Relaxed structures from a DFT study of these cases:
- MoCl5 adsorbed on a full inhibitor layer of 1,2-ethanedithiol (bound by ethanedithiol + OH* → C2H5S2* + H2O; 2.7 per nm²) on amorphous Al2O3 with 7.2 OH per nm²
- the reaction [C2H5S2]* + MoCl5 → Cl* + [C2H5S2]MoCl4 at a full inhibitor layer of 1,2-ethanedithiol (bound by ethanedithiol + OH* → C2H5S2* + H2O; 2.7 per nm²) on amorphous Al2O3 with 7.2 OH per nm²
- the reaction MoCl5 → MoCl4* + Cl* at a full inhibitor layer of 1,2-ethanedithiol (bound by ethanedithiol + OH* → C2H5S2* + H2O; 2.7 per nm²) on amorphous Al2O3 with 7.2 OH per nm²
- the reaction O-H* + MoCl5 → O-MoCl4* + HCl at a full inhibitor layer of 1,2-ethanedithiol (bound by ethanedithiol + OH* → C2H5S2* + H2O; 2.7 per nm²) on amorphous Al2O3 with 7.2 OH per nm²
- MoCl5 adsorbed on a full inhibitor layer of 1,2-ethanedithiol (bound by ethanedithiol + OH* → C2H5S2* + H2O; 2.7 per nm²), less one molecule per cell, on amorphous Al2O3 with 7.2 OH per nm²
- the reaction [C2H5S2]* + MoCl5 → Cl* + [C2H5S2]MoCl4 at a full inhibitor layer of 1,2-ethanedithiol (bound by ethanedithiol + OH* → C2H5S2* + H2O; 2.7 per nm²), less one molecule per cell, on amorphous Al2O3 with 7.2 OH per nm²
- the reaction MoCl5 → MoCl4* + Cl* at a full inhibitor layer of 1,2-ethanedithiol (bound by ethanedithiol + OH* → C2H5S2* + H2O; 2.7 per nm²), less one molecule per cell, on amorphous Al2O3 with 7.2 OH per nm²
- the reaction O-H* + MoCl5 → O-MoCl4* + HCl at a full inhibitor layer of 1,2-ethanedithiol (bound by ethanedithiol + OH* → C2H5S2* + H2O; 2.7 per nm²), less one molecule per cell, on amorphous Al2O3 with 7.2 OH per nm²

They can include metastable forms and reference structures, such as a clean host or a free molecule. Learned potentials proposed many of the starting structures, and made any amorphous part.

A slab (Al36C6Cl5H26MoO58S6, net moment 1 μB), relaxed in r2SCAN+rVV10 with the first 52 atoms held:
138
Lattice="10.3634 0 0 -0.0736 10.699 0 0 0 30" pbc="T T F"
H 0.559 4.656 6
H 9.607 0.713 6.199
H 5.632 10.403 6.731
O 0.467 5.129 6.829
O 9.748 10.666 6.761
H 9.216 6.821 7.071
O 5.081 10.394 7.52
H 5.85 3.325 7.611
H 1.074 0.032 7.696
O 8.667 6.339 7.703
O 9.895 2.857 7.856
O 7.309 9.059 7.923
O 7.394 1.112 8.008
O 5.21 2.731 8.013
O 2.407 3.369 8.13
Al 9.449 4.684 8.081
Al 1.776 5.05 8.104
O 2.843 6.349 8.106
Al 8.641 10.293 8.097
O 1.708 0.529 8.281
Al 1.059 2.227 8.485
Al 5.694 1.061 8.626
O 7.882 4.029 8.639
O 9.609 8.793 8.656
Al 8.473 2.212 8.85
Al 5.698 9.097 8.78
Al 8.071 7.672 8.858
O 3.776 9.044 9.201
Al 3.864 3.176 9.336
O 0.419 4.942 9.326
O 9.387 0.712 9.424
Al 3.141 7.388 9.432
O 4.031 1.361 9.509
O 6.329 7.542 9.528
Al 2.936 10.63 9.5
O 5.972 10.427 9.972
Al 6.879 4.149 10.114
O 0.801 2.328 10.245
O 5.134 4.168 10.174
Al 10.305 8.272 10.16
O 1.593 7.613 10.329
O 9.011 7.104 10.36
O 7.605 2.534 10.503
O 2.728 4.054 10.619
Al 0.226 0.58 10.739
O 4.096 6.629 10.674
Al 0.954 4.024 10.781
O 1.936 10.629 10.955
O 7.274 5.504 11.122
Al 5.875 6.843 11.183
O 9.971 9.604 11.252
Al 4.009 4.947 11.604
Al 8.891 5.946 11.714
Al 5.869 10.141 11.662
O 10.032 4.536 11.92
Al 8.013 1.814 12.083
Al 1.983 7.266 12.067
O 9.716 1.297 12.227
O 6.347 8.466 12.226
O 2.47 5.634 12.528
O 6.864 0.581 12.602
O 5.24 5.939 12.594
O 0.258 7.391 12.608
O 4.381 10.542 12.583
O 4.543 3.527 12.748
Al 2.521 10.39 12.706
Al 10.111 9.099 12.901
O 2.686 8.546 13.073
O 7.702 3.161 13.161
O 2.312 1.409 13.345
O 8.59 5.905 13.518
O 0.818 10.264 13.576
Al 0.321 1.234 13.749
Al 6.071 3.366 13.728
Al 3.553 2.509 13.758
Al 9.552 4.315 13.76
Al 7.095 8.497 13.905
O 8.83 8.567 13.935
Al 5.373 0.165 14.135
O 0.233 2.921 14.29
Al 2.242 5.372 14.251
Al 5.167 6.153 14.285
Al 9.928 6.978 14.402
O 5.116 1.903 14.541
O 0.542 5.462 14.485
O 2.674 3.711 14.762
O 3.5 6.536 14.775
O 6.488 7.152 14.829
H 1.757 3.324 14.885
O 6.022 4.701 14.869
O 6.705 9.989 14.863
Al 2.794 8.275 14.972
O 3.925 9.849 15.015
O 0.937 8.049 15.11
O 9.28 1.054 15.188
O 8.627 4.098 15.429
Al 7.57 5.6 15.402
Al 9.62 2.716 15.837
O 8.941 6.691 15.904
H 0.536 8.498 15.894
Al 8.054 10.622 15.926
H 3.953 10.071 15.976
H 5.165 2.5 16.149
H 1.119 4.986 16.738
H 9.372 6.464 16.754
H 5.237 8.236 16.827
H 4.508 5.75 16.859
O 7.179 0.914 17.103
S 9.19 9.194 17.235
Cl 5.206 3.155 17.306
S 2.85 8.059 17.28
S 0.658 2.712 17.544
H 2.51 4.193 17.511
C 1.436 4.38 17.588
C 4.63 7.779 17.611
H 0.674 0.05 17.74
C 4.917 6.295 17.707
S 6.721 5.911 17.771
Cl 4.362 0.146 17.917
H 7.164 7.186 17.864
C 10.12 10.367 18.315
H 4.883 8.278 18.546
H 9.564 0.503 18.618
H 4.479 5.869 18.611
Mo 6.372 1.216 18.693
C 1.148 5.12 18.875
S 9.763 5.653 18.935
H 1.765 6.02 18.911
H 0.858 8.757 19.239
H 9.997 6.925 19.298
Cl 8.038 2.574 19.505
C 0.264 9.624 19.536
H 1.351 4.493 19.743
H 2.386 0.103 19.751
Cl 6.97 10.085 19.827
H 9.794 9.291 20.157
Cl 4.947 2.14 20.29
S 1.277 10.692 20.602

A slab (Al36C6Cl4H25MoO58S6, net moment 1 μB), relaxed in r2SCAN+rVV10 with the first 52 atoms held:
136
Lattice="10.3634 0 0 -0.0736 10.699 0 0 0 30" pbc="T T F"
H 0.559 4.656 6
H 9.607 0.713 6.199
H 5.632 10.403 6.731
O 0.467 5.129 6.829
O 9.748 10.666 6.761
H 9.216 6.821 7.071
O 5.081 10.394 7.52
H 5.85 3.325 7.611
H 1.074 0.032 7.696
O 8.667 6.339 7.703
O 9.895 2.857 7.856
O 7.309 9.059 7.923
O 7.394 1.112 8.008
O 5.21 2.731 8.013
O 2.407 3.369 8.13
Al 9.449 4.684 8.081
Al 1.776 5.05 8.104
O 2.843 6.349 8.106
Al 8.641 10.293 8.097
O 1.708 0.529 8.281
Al 1.059 2.227 8.485
Al 5.694 1.061 8.626
O 7.882 4.029 8.639
O 9.609 8.793 8.656
Al 8.473 2.212 8.85
Al 5.698 9.097 8.78
Al 8.071 7.672 8.858
O 3.776 9.044 9.201
Al 3.864 3.176 9.336
O 0.419 4.942 9.326
O 9.387 0.712 9.424
Al 3.141 7.388 9.432
O 4.031 1.361 9.509
O 6.329 7.542 9.528
Al 2.936 10.63 9.5
O 5.972 10.427 9.972
Al 6.879 4.149 10.114
O 0.801 2.328 10.245
O 5.134 4.168 10.174
Al 10.305 8.272 10.16
O 1.593 7.613 10.329
O 9.011 7.104 10.36
O 7.605 2.534 10.503
O 2.728 4.054 10.619
Al 0.226 0.58 10.739
O 4.096 6.629 10.674
Al 0.954 4.024 10.781
O 1.936 10.629 10.955
O 7.274 5.504 11.122
Al 5.875 6.843 11.183
O 9.971 9.604 11.252
Al 4.009 4.947 11.604
Al 8.887 5.942 11.711
Al 5.887 10.124 11.651
O 10.033 4.538 11.925
Al 8.012 1.82 12.089
Al 1.984 7.272 12.068
O 9.725 1.307 12.222
O 6.374 8.452 12.209
O 2.47 5.644 12.532
O 4.393 10.515 12.549
O 6.885 0.558 12.595
O 5.235 5.961 12.602
O 0.262 7.411 12.626
Al 2.539 10.394 12.701
O 4.532 3.567 12.779
Al 10.111 9.115 12.903
O 2.696 8.543 13.074
O 7.684 3.152 13.177
O 2.32 1.422 13.335
O 8.598 5.927 13.514
O 0.839 10.265 13.567
Al 0.361 1.245 13.725
Al 3.563 2.519 13.79
Al 6.056 3.341 13.786
Al 9.56 4.335 13.769
Al 7.095 8.475 13.887
O 8.835 8.608 13.966
Al 5.387 0.185 14.09
O 0.242 2.929 14.3
Al 2.248 5.378 14.255
Al 5.164 6.14 14.297
Al 9.933 6.988 14.405
O 5.12 1.883 14.485
O 0.546 5.474 14.487
H 1.707 3.338 14.818
O 2.643 3.715 14.762
O 3.496 6.547 14.804
O 6.488 7.147 14.83
O 6.688 9.968 14.837
O 6.018 4.7 14.907
Al 2.799 8.294 14.956
O 3.903 9.901 14.979
O 9.324 1.022 15.119
O 0.946 8.049 15.134
O 8.63 4.101 15.424
Al 7.559 5.599 15.427
Al 9.59 2.686 15.813
Al 8.103 10.571 15.8
O 8.943 6.692 15.905
H 0.566 8.487 15.927
H 3.853 10.149 15.924
H 1.001 4.901 16.702
H 5.274 8.35 16.739
H 9.366 6.488 16.762
O 7.26 1.07 16.878
H 4.495 5.887 16.921
S 2.9 8.242 17.283
S 9.085 9.198 17.26
H 2.401 4.094 17.445
S 0.483 2.693 17.626
C 1.34 4.323 17.562
C 4.688 7.948 17.568
Cl 5.032 3.321 17.681
C 4.937 6.461 17.732
S 6.723 6.011 17.794
H 7.211 7.275 17.8
H 0.483 0.106 17.888
Cl 4.201 0.414 18.058
Mo 6.27 1.452 18.272
C 9.924 10.366 18.412
H 4.979 8.489 18.469
H 9.325 0.463 18.73
H 4.501 6.094 18.662
C 1.131 5.128 18.824
H 1.728 6.041 18.767
S 9.734 5.601 18.952
H 0.685 8.752 19.296
H 9.932 6.811 19.502
Cl 7.494 2.832 19.6
C 0.05 9.582 19.614
H 1.409 4.555 19.71
Cl 6.648 10.474 19.785
H 2.097 0.145 19.963
H 9.569 9.187 20.184
S 0.976 10.626 20.777

A slab (Al36C6H26O58S6), relaxed in r2SCAN+rVV10 with the first 52 atoms held:
132
Lattice="10.3634 0 0 -0.0736 10.699 0 0 0 27.5" pbc="T T F"
H 0.559 4.656 6
H 9.607 0.713 6.199
H 5.632 10.403 6.731
O 0.467 5.129 6.829
O 9.748 10.666 6.761
H 9.216 6.821 7.071
O 5.081 10.394 7.52
H 5.85 3.325 7.611
H 1.074 0.032 7.696
O 8.667 6.339 7.703
O 9.895 2.857 7.856
O 7.309 9.059 7.923
O 7.394 1.112 8.008
O 5.21 2.731 8.013
O 2.407 3.369 8.13
Al 9.449 4.684 8.081
Al 1.776 5.05 8.104
O 2.843 6.349 8.106
Al 8.641 10.293 8.097
O 1.708 0.529 8.281
Al 1.059 2.227 8.485
Al 5.694 1.061 8.626
O 7.882 4.029 8.639
O 9.609 8.793 8.656
Al 8.473 2.212 8.85
Al 5.698 9.097 8.78
Al 8.071 7.672 8.858
O 3.776 9.044 9.201
Al 3.864 3.176 9.336
O 0.419 4.942 9.326
O 9.387 0.712 9.424
Al 3.141 7.388 9.432
O 4.031 1.361 9.509
O 6.329 7.542 9.528
Al 2.936 10.63 9.5
O 5.972 10.427 9.972
Al 6.879 4.149 10.114
O 0.801 2.328 10.245
O 5.134 4.168 10.174
Al 10.305 8.272 10.16
O 1.593 7.613 10.329
O 9.011 7.104 10.36
O 7.605 2.534 10.503
O 2.728 4.054 10.619
Al 0.226 0.58 10.739
O 4.096 6.629 10.674
Al 0.954 4.024 10.781
O 1.936 10.629 10.955
O 7.274 5.504 11.122
Al 5.875 6.843 11.183
O 9.971 9.604 11.252
Al 4.009 4.947 11.604
Al 8.881 5.934 11.714
Al 5.899 10.125 11.65
O 10.038 4.536 11.942
Al 8.031 1.817 12.084
Al 1.994 7.266 12.081
O 9.752 1.305 12.235
O 6.382 8.452 12.207
O 4.392 10.516 12.525
O 6.906 0.558 12.572
O 2.477 5.646 12.553
O 5.241 5.96 12.6
O 4.536 3.552 12.743
O 0.279 7.437 12.668
Al 2.548 10.379 12.693
Al 10.083 9.128 12.894
O 2.742 8.525 13.075
O 7.688 3.123 13.197
O 2.306 1.407 13.341
O 8.597 5.935 13.521
O 0.882 10.198 13.557
Al 0.398 1.178 13.738
Al 3.502 2.585 13.797
Al 6.04 3.325 13.767
Al 9.588 4.358 13.805
Al 7.085 8.503 13.891
O 8.829 8.627 13.978
Al 5.315 0.213 14.075
Al 2.258 5.345 14.292
Al 5.164 6.124 14.293
O 0.264 2.898 14.354
Al 9.955 7.008 14.42
O 5.071 1.903 14.475
O 0.539 5.477 14.492
H 1.198 3.256 14.646
O 2.626 3.727 14.765
O 3.52 6.547 14.834
O 6.484 7.154 14.821
O 6.616 10.006 14.806
O 6.032 4.692 14.894
Al 2.863 8.289 14.938
O 9.454 0.886 15.037
O 3.852 9.934 14.966
O 1.04 7.972 15.237
Al 7.602 5.629 15.341
O 8.655 4.144 15.389
Al 8.052 0.045 15.726
Al 9.24 2.548 15.881
O 8.954 6.738 15.923
H 3.81 10.215 15.905
H 0.981 7.745 16.178
H 1.725 1.385 16.267
O 7.613 1.7 16.333
H 8.706 7.528 16.456
H 5.428 8.068 16.687
H 6.92 1.944 16.957
H 3.126 3.247 17.016
H 4.441 5.696 16.976
C 1.682 1.673 17.322
S 3.098 8.297 17.339
H 0.229 9.587 17.391
S 8.186 9.343 17.451
S 4.443 1.353 17.566
C 4.842 7.757 17.55
C 2.953 2.416 17.699
S 0.225 2.736 17.671
S 6.686 5.607 17.732
C 4.955 6.254 17.759
H 1.607 0.752 17.902
C 9.825 9.787 18.141
H 9.895 0.161 18.35
H 7.314 6.675 18.266
H 5.247 8.278 18.42
H 4.18 0.558 18.616
H 0.936 7.129 18.603
H 2.9 2.802 18.717
H 4.523 5.957 18.714
S 10.131 7.213 19.275
C 10.121 9.025 19.421
H 0.724 9.349 19.812
H 9.363 9.247 20.174

A slab (Al36C6Cl5H26MoO58S6, net moment 1 μB), relaxed in r2SCAN+rVV10 with the first 52 atoms held:
138
Lattice="10.3634 0 0 -0.0736 10.699 0 0 0 30" pbc="T T F"
H 0.559 4.656 6
H 9.607 0.713 6.199
H 5.632 10.403 6.731
O 0.467 5.129 6.829
O 9.748 10.666 6.761
H 9.216 6.821 7.071
O 5.081 10.394 7.52
H 5.85 3.325 7.611
H 1.074 0.032 7.696
O 8.667 6.339 7.703
O 9.895 2.857 7.856
O 7.309 9.059 7.923
O 7.394 1.112 8.008
O 5.21 2.731 8.013
O 2.407 3.369 8.13
Al 9.449 4.684 8.081
Al 1.776 5.05 8.104
O 2.843 6.349 8.106
Al 8.641 10.293 8.097
O 1.708 0.529 8.281
Al 1.059 2.227 8.485
Al 5.694 1.061 8.626
O 7.882 4.029 8.639
O 9.609 8.793 8.656
Al 8.473 2.212 8.85
Al 5.698 9.097 8.78
Al 8.071 7.672 8.858
O 3.776 9.044 9.201
Al 3.864 3.176 9.336
O 0.419 4.942 9.326
O 9.387 0.712 9.424
Al 3.141 7.388 9.432
O 4.031 1.361 9.509
O 6.329 7.542 9.528
Al 2.936 10.63 9.5
O 5.972 10.427 9.972
Al 6.879 4.149 10.114
O 0.801 2.328 10.245
O 5.134 4.168 10.174
Al 10.305 8.272 10.16
O 1.593 7.613 10.329
O 9.011 7.104 10.36
O 7.605 2.534 10.503
O 2.728 4.054 10.619
Al 0.226 0.58 10.739
O 4.096 6.629 10.674
Al 0.954 4.024 10.781
O 1.936 10.629 10.955
O 7.274 5.504 11.122
Al 5.875 6.843 11.183
O 9.971 9.604 11.252
Al 4.009 4.947 11.604
Al 5.896 10.122 11.648
Al 8.879 5.933 11.711
O 10.047 4.542 11.95
Al 8.024 1.813 12.085
Al 2.003 7.272 12.084
O 9.753 1.317 12.227
O 6.378 8.443 12.189
O 4.389 10.524 12.512
O 6.909 0.546 12.577
O 2.48 5.648 12.561
O 5.244 5.959 12.6
O 0.295 7.457 12.685
Al 2.548 10.388 12.697
O 4.524 3.559 12.754
Al 10.087 9.143 12.897
O 2.753 8.53 13.074
O 7.661 3.103 13.205
O 2.286 1.431 13.319
O 8.618 5.964 13.514
O 0.884 10.211 13.56
Al 0.398 1.196 13.732
Al 3.483 2.592 13.802
Al 6.023 3.316 13.785
Al 9.623 4.394 13.813
Al 7.084 8.479 13.862
O 8.826 8.655 13.982
Al 5.306 0.214 14.067
Al 2.272 5.351 14.306
Al 5.164 6.113 14.294
O 0.251 2.908 14.391
Al 9.98 7.032 14.43
O 5.038 1.899 14.48
O 0.555 5.495 14.509
H 1.182 3.26 14.684
O 2.626 3.732 14.792
O 3.53 6.552 14.839
O 6.494 7.139 14.809
O 6.577 9.951 14.779
O 6.023 4.686 14.913
Al 2.885 8.302 14.938
O 3.815 9.984 14.938
O 9.413 0.895 14.974
Al 7.601 5.655 15.345
O 1.069 7.985 15.255
O 8.642 4.176 15.355
Al 7.968 10.694 15.641
Al 9.042 2.526 15.794
O 8.969 6.767 15.925
H 3.764 10.221 15.887
O 7.432 1.655 16.096
H 1.009 7.782 16.202
H 8.72 7.574 16.432
H 5.556 8.168 16.681
H 6.839 1.763 16.857
H 4.543 3.43 16.856
H 2.242 2.577 16.977
H 4.524 5.809 16.971
S 3.214 8.384 17.32
S 8.321 9.425 17.436
H 0.05 10.685 17.358
C 4.96 7.856 17.537
S 4.752 1.214 17.627
S 6.759 5.649 17.731
Cl 9.864 2.545 17.765
C 4.201 2.946 17.773
C 5.055 6.354 17.751
H 0.294 8.995 17.835
C 2.696 2.966 17.889
S 1.96 4.636 18.015
C 10.029 9.875 17.974
H 7.413 6.698 18.265
H 5.348 8.375 18.416
H 4.693 3.403 18.63
H 2.341 2.369 18.727
H 4.616 6.073 18.707
H 4.395 0.817 18.86
Cl 0.096 6.781 19.256
C 10.019 10.26 19.438
H 9.492 0.457 19.597
H 1.928 9.565 19.571
H 9.614 9.453 20.048
S 1.327 10.683 20.025
Mo 1.616 5.234 20.136
Cl 2.938 6.944 20.807
Cl 3.156 3.724 20.985
Cl 10.276 4.102 21.068

A slab (Al36C4ClH21O58S4), relaxed in r2SCAN+rVV10 with the first 52 atoms held:
124
Lattice="10.3634 0 0 -0.0736 10.699 0 0 0 30" pbc="T T F"
H 0.559 4.656 6
H 9.607 0.713 6.199
H 5.632 10.403 6.731
O 0.467 5.129 6.829
O 9.748 10.666 6.761
H 9.216 6.821 7.071
O 5.081 10.394 7.52
H 5.85 3.325 7.611
H 1.074 0.032 7.696
O 8.667 6.339 7.703
O 9.895 2.857 7.856
O 7.309 9.059 7.923
O 7.394 1.112 8.008
O 5.21 2.731 8.013
O 2.407 3.369 8.13
Al 9.449 4.684 8.081
Al 1.776 5.05 8.104
O 2.843 6.349 8.106
Al 8.641 10.293 8.097
O 1.708 0.529 8.281
Al 1.059 2.227 8.485
Al 5.694 1.061 8.626
O 7.882 4.029 8.639
O 9.609 8.793 8.656
Al 8.473 2.212 8.85
Al 5.698 9.097 8.78
Al 8.071 7.672 8.858
O 3.776 9.044 9.201
Al 3.864 3.176 9.336
O 0.419 4.942 9.326
O 9.387 0.712 9.424
Al 3.141 7.388 9.432
O 4.031 1.361 9.509
O 6.329 7.542 9.528
Al 2.936 10.63 9.5
O 5.972 10.427 9.972
Al 6.879 4.149 10.114
O 0.801 2.328 10.245
O 5.134 4.168 10.174
Al 10.305 8.272 10.16
O 1.593 7.613 10.329
O 9.011 7.104 10.36
O 7.605 2.534 10.503
O 2.728 4.054 10.619
Al 0.226 0.58 10.739
O 4.096 6.629 10.674
Al 0.954 4.024 10.781
O 1.936 10.629 10.955
O 7.274 5.504 11.122
Al 5.875 6.843 11.183
O 9.971 9.604 11.252
Al 4.009 4.947 11.604
Al 5.892 10.121 11.646
Al 8.879 5.935 11.713
O 10.047 4.545 11.949
Al 8.023 1.814 12.088
Al 1.999 7.271 12.08
O 9.75 1.312 12.23
O 6.383 8.453 12.203
O 4.391 10.527 12.517
O 6.897 0.549 12.582
O 2.479 5.65 12.556
O 5.243 5.961 12.598
O 0.291 7.45 12.676
Al 2.55 10.392 12.69
O 4.521 3.558 12.765
Al 10.091 9.139 12.896
O 2.752 8.533 13.064
O 7.66 3.108 13.199
O 2.303 1.42 13.331
O 8.613 5.955 13.52
O 0.887 10.212 13.554
Al 0.406 1.197 13.734
Al 3.493 2.586 13.827
Al 6.026 3.324 13.782
Al 9.629 4.389 13.811
Al 7.092 8.506 13.881
O 8.837 8.641 13.984
Al 5.34 0.225 14.056
Al 2.27 5.346 14.297
Al 5.17 6.126 14.29
O 0.265 2.912 14.374
Al 9.973 7.032 14.431
O 5.064 1.901 14.497
O 0.555 5.503 14.508
H 1.223 3.261 14.677
O 2.6 3.725 14.779
O 3.529 6.551 14.833
O 6.497 7.155 14.81
O 6.621 9.996 14.81
O 6.037 4.7 14.897
Al 2.885 8.296 14.919
O 3.884 9.943 14.946
O 9.43 0.899 14.995
O 1.066 7.998 15.236
Al 7.609 5.646 15.322
O 8.657 4.168 15.363
Al 8.068 0.032 15.707
Al 9.185 2.553 15.825
O 8.961 6.76 15.937
H 3.856 10.079 15.916
H 1.009 7.831 16.188
O 7.56 1.698 16.259
H 8.689 7.573 16.422
H 5.515 8.062 16.666
H 6.974 1.936 16.979
H 4.426 5.727 16.974
S 3.195 8.4 17.313
H 0.142 10.494 17.333
C 4.909 7.781 17.527
S 8.32 9.399 17.463
Cl 10.339 2.63 17.616
S 6.672 5.582 17.715
C 4.961 6.277 17.747
H 0.243 8.844 17.971
C 10.044 9.78 18.013
H 7.296 6.615 18.31
H 5.326 8.291 18.397
H 4.524 6.003 18.707
C 10.044 10.312 19.431
H 9.557 0.545 19.485
H 1.916 9.545 19.719
S 1.433 0.04 19.986
H 9.589 9.596 20.116

A molecule (C2Cl4H5MoS2, net moment 1 μB), relaxed in r2SCAN+rVV10:
14
C2Cl4H5MoS2
S 3.056 -1.118 0.611
C 1.555 -0.106 0.751
C 0.31 -0.974 0.813
S -1.202 0.035 1.029
H 2.818 -1.555 -0.637
H 1.501 0.595 -0.081
H 1.675 0.467 1.671
H 0.201 -1.586 -0.079
H 0.331 -1.621 1.693
Mo -1.924 1.012 -0.854
Cl -0.315 -0.038 -2.171
Cl -3.521 2.026 0.473
Cl -0.96 3.002 -1.277
Cl -3.525 -0.139 -1.94

A molecule (C2Cl4H5MoS2, net moment 1 μB), relaxed in r2SCAN+rVV10:
14
C2Cl4H5MoS2
S 1.488 0.511 -0.063
C 1.068 -0.555 1.346
C -0.278 -1.22 1.144
S -1.526 0.034 0.78
H 1.731 -0.477 -0.946
H 1.055 0.107 2.211
H 1.872 -1.282 1.476
H -0.261 -1.919 0.303
H -0.595 -1.745 2.047
Mo -0.839 1.102 -1.172
Cl -0.749 -1.017 -2.238
Cl -0.762 3.208 -0.205
Cl 0.727 1.76 -2.731
Cl -2.93 1.493 -1.95

A slab (Al36C4Cl5H22MoO59S4, net moment 1 μB), relaxed in r2SCAN+rVV10 with the first 52 atoms held:
131
Lattice="10.3634 0 0 -0.0736 10.699 0 0 0 30" pbc="T T F"
H 0.559 4.656 6
H 9.607 0.713 6.199
H 5.632 10.403 6.731
O 0.467 5.129 6.829
O 9.748 10.666 6.761
H 9.216 6.821 7.071
O 5.081 10.394 7.52
H 5.85 3.325 7.611
H 1.074 0.032 7.696
O 8.667 6.339 7.703
O 9.895 2.857 7.856
O 7.309 9.059 7.923
O 7.394 1.112 8.008
O 5.21 2.731 8.013
O 2.407 3.369 8.13
Al 9.449 4.684 8.081
Al 1.776 5.05 8.104
O 2.843 6.349 8.106
Al 8.641 10.293 8.097
O 1.708 0.529 8.281
Al 1.059 2.227 8.485
Al 5.694 1.061 8.626
O 7.882 4.029 8.639
O 9.609 8.793 8.656
Al 8.473 2.212 8.85
Al 5.698 9.097 8.78
Al 8.071 7.672 8.858
O 3.776 9.044 9.201
Al 3.864 3.176 9.336
O 0.419 4.942 9.326
O 9.387 0.712 9.424
Al 3.141 7.388 9.432
O 4.031 1.361 9.509
O 6.329 7.542 9.528
Al 2.936 10.63 9.5
O 5.972 10.427 9.972
Al 6.879 4.149 10.114
O 0.801 2.328 10.245
O 5.134 4.168 10.174
Al 10.305 8.272 10.16
O 1.593 7.613 10.329
O 9.011 7.104 10.36
O 7.605 2.534 10.503
O 2.728 4.054 10.619
Al 0.226 0.58 10.739
O 4.096 6.629 10.674
Al 0.954 4.024 10.781
O 1.936 10.629 10.955
O 7.274 5.504 11.122
Al 5.875 6.843 11.183
O 9.971 9.604 11.252
Al 4.009 4.947 11.604
Al 5.894 10.125 11.648
Al 8.884 5.938 11.723
O 10.055 4.552 11.959
Al 8.029 1.818 12.092
Al 1.994 7.261 12.067
O 9.756 1.32 12.231
O 6.382 8.448 12.194
O 4.396 10.524 12.534
O 6.902 0.553 12.576
O 2.482 5.648 12.564
O 5.237 5.966 12.6
O 0.287 7.43 12.665
Al 2.552 10.415 12.677
O 4.521 3.559 12.769
Al 10.108 9.128 12.89
O 2.751 8.542 13.024
O 7.664 3.115 13.203
O 2.315 1.427 13.342
O 8.617 5.944 13.542
O 0.887 10.225 13.54
Al 0.403 1.209 13.747
Al 6.027 3.321 13.781
Al 9.637 4.381 13.829
Al 3.505 2.587 13.853
Al 7.096 8.495 13.868
O 8.843 8.633 13.966
Al 5.361 0.212 14.07
Al 2.276 5.342 14.302
Al 5.163 6.125 14.292
O 0.29 2.928 14.362
O 5.077 1.89 14.495
O 0.565 5.524 14.541
Al 9.978 7.044 14.457
H 1.215 3.258 14.691
O 2.649 3.748 14.814
O 3.516 6.583 14.834
O 6.491 7.153 14.808
Al 2.869 8.313 14.846
O 6.64 9.974 14.79
O 6.035 4.702 14.896
O 9.411 0.934 14.99
O 3.914 9.857 14.983
O 1.056 8.071 15.205
Al 7.611 5.654 15.309
O 8.653 4.154 15.382
Al 8.036 10.647 15.702
H 0.763 8.743 15.845
Al 9.12 2.524 15.902
O 8.934 6.809 15.945
H 3.956 10.148 15.922
O 7.56 1.557 16.357
H 8.673 7.664 16.36
H 5.497 7.926 16.685
O 8.486 9.392 16.811
Cl 1.474 0 16.88
H 6.927 1.717 17.063
H 4.512 5.523 17.069
H 1.487 5.102 17.158
S 3.198 8.062 17.345
H 9.394 4.921 17.488
H 9.085 9.581 17.542
C 4.952 7.605 17.572
S 6.765 5.465 17.714
C 5.059 6.109 17.811
Cl 4.714 0.231 17.851
S 10.215 2.686 17.856
C 1.019 5.243 18.134
C 10.073 4.479 18.215
H 0.82 6.311 18.259
H 7.386 6.457 18.378
H 5.324 8.166 18.428
H 4.653 5.837 18.784
Mo 2.583 9.94 18.806
H 2.41 3.568 19.039
H 9.652 4.566 19.217
S 2.192 4.83 19.45
Cl 0.609 8.921 19.467
Cl 2.404 1.192 19.889
Cl 3.768 8.813 20.423
